{"formula": "triclinic Cu2CdSnSeS3", "sg": "P1", "xc": "SevenNet-l3i5 (machine-learned potential)", "frequency of the lowest Γ-point optical mode (negative values denote imaginary frequencies) [cm-1]": 55.36}
{"formula": "Ti2WGe2", "sg": "P4/mbm", "xc": "DFT-PBEsol", "frequency of the lowest Γ-point optical mode (negative values denote imaginary frequencies) [cm-1]": 87.63}
{"formula": "tetragonal Ba2SrHf3O9", "sg": "P4/mmm", "xc": "SevenNet-0 (machine-learned potential)", "frequency of the lowest Γ-point optical mode (negative values denote imaginary frequencies) [cm-1]": 29.15}
{"formula": "trigonal W2MoCo2Si4", "sg": "P3m1", "xc": "PET-OMat-S (machine-learned potential)", "frequency of the lowest Γ-point optical mode (negative values denote imaginary frequencies) [cm-1]": 48.52}
{"formula": "monoclinic In6Se5", "sg": "C2/m", "xc": "PET-MAD-S 1.6 (machine-learned potential)", "frequency of the lowest Γ-point optical mode (negative values denote imaginary frequencies) [cm-1]": -56.32}
{"formula": "monoclinic AlGaS2Se", "sg": "Cm", "xc": "PET-OMat-S (machine-learned potential)", "frequency of the lowest Γ-point optical mode (negative values denote imaginary frequencies) [cm-1]": 57.31}
{"formula": "hexagonal ZrCuSi", "sg": "P63/mmc", "xc": "HSE12s", "frequency of the lowest Γ-point optical mode (negative values denote imaginary frequencies) [cm-1]": 107.2}
{"formula": "orthorhombic B2NP", "sg": "Pmma", "xc": "PET-MAD-S 1.6+D3(BJ) (machine-learned potential)", "frequency of the lowest Γ-point optical mode (negative values denote imaginary frequencies) [cm-1]": 53.44}
{"formula": "monoclinic CdZn4S2Te3", "sg": "Cm", "xc": "Stillinger-Weber (force field)", "frequency of the lowest Γ-point optical mode (negative values denote imaginary frequencies) [cm-1]": 72.55}
{"formula": "Y2CoPt", "sg": "P4/mmm", "xc": "DFT-PBEsol", "frequency of the lowest Γ-point optical mode (negative values denote imaginary frequencies) [cm-1]": 93.01}
{"formula": "monoclinic C29H23OP", "sg": "Cc", "case": "2 GPa", "xc": "r2SCAN+D3(BJ)", "frequency of the lowest Γ-point optical mode (negative values denote imaginary frequencies) [cm-1]": 38.94}
{"formula": "MgAl2GeO6", "sg": "R3", "xc": "rigid-ion Morse (force field)", "frequency of the lowest Γ-point optical mode (negative values denote imaginary frequencies) [cm-1]": 223.1}
{"formula": "NiGe2", "sg": "Fm-3m", "xc": "DFT-PBEsol", "frequency of the lowest Γ-point optical mode (negative values denote imaginary frequencies) [cm-1]": 185.2}
{"formula": "rhombohedral V3W3Sb2", "sg": "R32", "xc": "SevenNet-l3i5 (machine-learned potential)", "frequency of the lowest Γ-point optical mode (negative values denote imaginary frequencies) [cm-1]": 94.91}
{"formula": "monoclinic Ru2Pt2Ni5", "sg": "C2/m", "xc": "MACE-MPA-0 (machine-learned potential)", "frequency of the lowest Γ-point optical mode (negative values denote imaginary frequencies) [cm-1]": 81.13}
{"formula": "orthorhombic SrLi2Pt", "sg": "Cmcm", "xc": "DFT-HSE06", "frequency of the lowest Γ-point optical mode (negative values denote imaginary frequencies) [cm-1]": 39.04}